DFT results

Task: estimate the DFT (r2SCAN) result for ZrNb2B4 [#71].
Answer: Drude plasma energy ħΩ_p 3.89 eV, Fermi-surface rms average of vF 6.66 ×10⁵ m/s, interconnect figure of merit ρλ 23.2 ×10⁻¹⁶ Ω m², minimum plasma frequency 3.69 eV, largest principal plasma frequency 4.12 eV and ρ0λ along the best axis 20.2 ×10⁻¹⁶ Ω m²

Task: estimate the DFT (r2SCAN) result for SrIn2Sn [#11].
Answer: Drude plasma energy ħΩ_p 2.63 eV, Fermi-surface rms average of vF 5.48 ×10⁵ m/s, interconnect figure of merit ρλ 43.0 ×10⁻¹⁶ Ω m², minimum plasma frequency 1.79 eV, largest principal plasma frequency 3.17 eV and ρ0λ along the best axis 31.3 ×10⁻¹⁶ Ω m²

Q: What does DFT (r2SCAN) give for Sr2Pd4GaSi3 [P-4m2]?
A: The Drude plasma energy ħΩ_p is 4.73 eV, the Fermi-surface rms average of vF is 5.66 ×10⁵ m/s, the interconnect figure of merit ρλ is 12.9 ×10⁻¹⁶ Ω m², the minimum plasma frequency is 3.60 eV, the largest principal plasma frequency is 5.21 eV and the ρ0λ along the best axis is 10.3 ×10⁻¹⁶ Ω m².

Q: What does DFT (r2SCAN) give for Mg2Ru2In [Cmmm]?
A: The Drude plasma energy ħΩ_p is 3.08 eV, the Fermi-surface rms average of vF is 4.33 ×10⁵ m/s, the interconnect figure of merit ρλ is 25.6 ×10⁻¹⁶ Ω m², the minimum plasma frequency is 2.17 eV, the largest principal plasma frequency is 4.26 eV and the ρ0λ along the best axis is 13.8 ×10⁻¹⁶ Ω m².

Q: What does r²SCAN+rVV10 give for Y2BiS [#166]?
A: The Drude plasma energy ħΩ_p is 3.71 eV, the Fermi-surface rms average of vF is 5.66 ×10⁵ m/s, the interconnect figure of merit ρλ is 20.8 ×10⁻¹⁶ Ω m², the minimum plasma frequency is 3.10 eV, the largest principal plasma frequency is 3.97 eV and the ρ0λ along the best axis is 18.3 ×10⁻¹⁶ Ω m².

Q: What does DFT (r2SCAN) give for AgS [#63]?
A: The Drude plasma energy ħΩ_p is 3.08 eV, the Fermi-surface rms average of vF is 5.04 ×10⁵ m/s, the interconnect figure of merit ρλ is 26.7 ×10⁻¹⁶ Ω m², the minimum plasma frequency is 0.90 eV, the largest principal plasma frequency is 3.75 eV and the ρ0λ along the best axis is 17.9 ×10⁻¹⁶ Ω m².

Task: estimate the DFT (r2SCAN) result for YAgAu [#107].
Answer: Drude plasma energy ħΩ_p 4.70 eV, Fermi-surface rms average of vF 7.04 ×10⁵ m/s, interconnect figure of merit ρλ 16.5 ×10⁻¹⁶ Ω m², minimum plasma frequency 4.66 eV, largest principal plasma frequency 4.71 eV and ρ0λ along the best axis 15.7 ×10⁻¹⁶ Ω m²

Task: estimate the DFT (r2SCAN) result for Sc6P5 [#12].
Answer: Drude plasma energy ħΩ_p 2.52 eV, Fermi-surface rms average of vF 4.39 ×10⁵ m/s, interconnect figure of merit ρλ 34.9 ×10⁻¹⁶ Ω m², minimum plasma frequency 2.42 eV, largest principal plasma frequency 2.62 eV and ρ0λ along the best axis 32.5 ×10⁻¹⁶ Ω m²

Task: estimate the DFT (r2SCAN) result for ZrPt3Si2 [#12].
Answer: Drude plasma energy ħΩ_p 1.84 eV, Fermi-surface rms average of vF 2.80 ×10⁵ m/s, interconnect figure of merit ρλ 43.3 ×10⁻¹⁶ Ω m², minimum plasma frequency 1.45 eV, largest principal plasma frequency 2.31 eV and ρ0λ along the best axis 27.9 ×10⁻¹⁶ Ω m²

Task: estimate the DFT (r2SCAN) result for Ca3Al2Ge2 [#12].
Answer: Drude plasma energy ħΩ_p 3.05 eV, Fermi-surface rms average of vF 5.35 ×10⁵ m/s, interconnect figure of merit ρλ 29.3 ×10⁻¹⁶ Ω m², minimum plasma frequency 2.09 eV, largest principal plasma frequency 3.82 eV and ρ0λ along the best axis 19.8 ×10⁻¹⁶ Ω m²

Q: What does r²SCAN+rVV10 give for Rb3U3TiS8 [#166]?
A: The Drude plasma energy ħΩ_p is 1.01 eV, the Fermi-surface rms average of vF is 1.94 ×10⁵ m/s, the interconnect figure of merit ρλ is 99.6 ×10⁻¹⁶ Ω m², the minimum plasma frequency is 0.26 eV, the largest principal plasma frequency is 1.22 eV and the ρ0λ along the best axis is 69.1 ×10⁻¹⁶ Ω m².

Q: What does DFT (r2SCAN) give for Ni4CoFeS8 [F-43m]?
A: The Drude plasma energy ħΩ_p is 2.29 eV, the Fermi-surface rms average of vF is 2.31 ×10⁵ m/s, the interconnect figure of merit ρλ is 23.4 ×10⁻¹⁶ Ω m² and the current spin polarization is -40 %.

Q: What does DFT (r2SCAN) give for NpBPO [#26]?
A: The Drude plasma energy ħΩ_p is 0.60 eV, the Fermi-surface rms average of vF is 1.49 ×10⁵ m/s, the interconnect figure of merit ρλ is 233 ×10⁻¹⁶ Ω m², the minimum plasma frequency is 0.40 eV, the largest principal plasma frequency is 0.80 eV and the ρ0λ along the best axis is 137 ×10⁻¹⁶ Ω m².

Task: estimate the r²SCAN+U result for BaYCoMnO5 [P4mm].
Answer: Drude plasma energy ħΩ_p 2.30 eV, Fermi-surface rms average of vF 4.85 ×10⁵ m/s, interconnect figure of merit ρλ 46.3 ×10⁻¹⁶ Ω m², minimum plasma frequency 0.05 eV, largest principal plasma frequency 2.82 eV and ρ0λ along the best axis 30.9 ×10⁻¹⁶ Ω m²

Q: What does DFT (r2SCAN) give for ThReB4 [#65]?
A: The Drude plasma energy ħΩ_p is 3.06 eV, the Fermi-surface rms average of vF is 4.41 ×10⁵ m/s, the interconnect figure of merit ρλ is 24.8 ×10⁻¹⁶ Ω m², the minimum plasma frequency is 2.52 eV, the largest principal plasma frequency is 3.62 eV and the ρ0λ along the best axis is 17.9 ×10⁻¹⁶ Ω m².

Q: What does DFT (r2SCAN) give for Y3NiSn7 [#38]?
A: The Drude plasma energy ħΩ_p is 3.39 eV, the Fermi-surface rms average of vF is 5.46 ×10⁵ m/s, the interconnect figure of merit ρλ is 26.0 ×10⁻¹⁶ Ω m², the minimum plasma frequency is 2.65 eV, the largest principal plasma frequency is 3.89 eV and the ρ0λ along the best axis is 20.0 ×10⁻¹⁶ Ω m².

Q: What does DFT (r2SCAN) give for Pt3Ge [I4/mcm]?
A: The Drude plasma energy ħΩ_p is 1.79 eV, the Fermi-surface rms average of vF is 3.47 ×10⁵ m/s, the interconnect figure of merit ρλ is 58.2 ×10⁻¹⁶ Ω m², the minimum plasma frequency is 1.66 eV, the largest principal plasma frequency is 1.85 eV and the ρ0λ along the best axis is 57.0 ×10⁻¹⁶ Ω m².

Task: estimate the DFT (r2SCAN) result for Zn15Ga [#187].
Answer: Drude plasma energy ħΩ_p 7.61 eV, Fermi-surface rms average of vF 12.9 ×10⁵ m/s, interconnect figure of merit ρλ 11.9 ×10⁻¹⁶ Ω m², minimum plasma frequency 7.08 eV, largest principal plasma frequency 8.58 eV and ρ0λ along the best axis 10.4 ×10⁻¹⁶ Ω m²

Q: What does r²SCAN+rVV10 give for Y4SbTe2Se [#10]?
A: The Drude plasma energy ħΩ_p is 3.61 eV, the Fermi-surface rms average of vF is 5.74 ×10⁵ m/s, the interconnect figure of merit ρλ is 23.0 ×10⁻¹⁶ Ω m², the minimum plasma frequency is 3.13 eV, the largest principal plasma frequency is 3.92 eV and the ρ0λ along the best axis is 19.7 ×10⁻¹⁶ Ω m².

Task: estimate the DFT (r2SCAN) result for V5Rh4Ir [#123].
Answer: Drude plasma energy ħΩ_p 6.00 eV, Fermi-surface rms average of vF 4.40 ×10⁵ m/s, interconnect figure of merit ρλ 6.47 ×10⁻¹⁶ Ω m², minimum plasma frequency 5.12 eV, largest principal plasma frequency 6.40 eV and ρ0λ along the best axis 5.55 ×10⁻¹⁶ Ω m²

Task: estimate the r²SCAN+rVV10 result for LiTeI4 [Cccm].
Answer: Drude plasma energy ħΩ_p 4.13 eV, Fermi-surface rms average of vF 12.5 ×10⁵ m/s, interconnect figure of merit ρλ 36.2 ×10⁻¹⁶ Ω m², minimum plasma frequency 0.29 eV, largest principal plasma frequency 5.08 eV and ρ0λ along the best axis 24.0 ×10⁻¹⁶ Ω m²

Q: What does DFT (r2SCAN) give for La2Pd9Al [#65]?
A: The Drude plasma energy ħΩ_p is 3.57 eV, the Fermi-surface rms average of vF is 4.68 ×10⁵ m/s, the interconnect figure of merit ρλ is 19.0 ×10⁻¹⁶ Ω m², the minimum plasma frequency is 3.02 eV, the largest principal plasma frequency is 4.15 eV and the ρ0λ along the best axis is 14.2 ×10⁻¹⁶ Ω m².

Q: What does DFT (r2SCAN) give for La6Mg23Ir [#225]?
A: The Drude plasma energy ħΩ_p is 2.10 eV, the Fermi-surface rms average of vF is 2.25 ×10⁵ m/s and the interconnect figure of merit ρλ is 27.6 ×10⁻¹⁶ Ω m².

Q: What does DFT (r2SCAN) give for CaRhPtGa2 [I-4m2]?
A: The Drude plasma energy ħΩ_p is 4.72 eV, the Fermi-surface rms average of vF is 6.48 ×10⁵ m/s, the interconnect figure of merit ρλ is 14.9 ×10⁻¹⁶ Ω m², the minimum plasma frequency is 4.27 eV, the largest principal plasma frequency is 5.50 eV and the ρ0λ along the best axis is 11.7 ×10⁻¹⁶ Ω m².